Computed values

r2SCAN predicts that CoPt$_{3}$ in C2/m has a wavenumber of the lowest-lying optical phonon at the Brillouin zone centre (negative if imaginary) of 86.87 cm-1.

HSE06 gives ZrAgIn in P63/mmc a wavenumber of the lowest-lying optical phonon at the Brillouin zone centre (negative if imaginary) of 61.13 cm-1.

PET-MAD-S 1.6 (machine-learned potential) predicts that IrAg$_{2}$CuAl$_{4}$ in P3m1 has a wavenumber of the lowest-lying optical phonon at the Brillouin zone centre (negative if imaginary) of 44.17 cm-1.

r2SCAN predicts that VTaP$_{2}$ in P$\bar{3}$m1 (on the lattice of VWP2) has a wavenumber of the lowest-lying optical phonon at the Brillouin zone centre (negative if imaginary) of 214.9 cm-1, a phonon-limited in-plane resistivity ρ$_{ab}$ at room temperature of 25.81 μΩ-cm, a phonon resistivity ρ$_{ph}$ parallel to c at room temperature of 26.84 μΩ-cm, an electron-phonon interaction constant lambda of 0.285 and an electron mean free path at room temperature of 6.643 nm.

PET-OMat-S (machine-learned potential) gives NbPt in P2/m a wavenumber of the lowest-lying optical phonon at the Brillouin zone centre (negative if imaginary) of 86.53 cm-1.

PET-MAD-S 1.6 (machine-learned potential) predicts that CaAl$_{2}$B$_{2}$O$_{7}$ in R32 has a wavenumber of the lowest-lying optical phonon at the Brillouin zone centre (negative if imaginary) of 37.68 cm-1, an average lattice thermal conductivity at room temperature of 3.161 W/(m K), an in-plane (⊥ c) lattice thermal conductivity at room temperature of 3.271 W/(m K), a lattice contribution to the c-axis thermal conductivity at room temperature of 2.941 W/(m K) and a lattice thermal conductivity (κ$_{xx}$ + κ$_{yy}$ + κ$_{zz}$)/3 at room temperature with one isotope per element of 3.168 W/(m K).

MACE-MPA-0 (machine-learned potential) predicts that Ba4SeTe3 in Pmmm has a wavenumber of the lowest-lying optical phonon at the Brillouin zone centre (negative if imaginary) of 41.01 cm-1.

MACE-MPA-0 (machine-learned potential) predicts that P$_{3}$O$_{4}$Br in P4/mmm has a wavenumber of the lowest-lying optical phonon at the Brillouin zone centre (negative if imaginary) of -471.0 cm-1.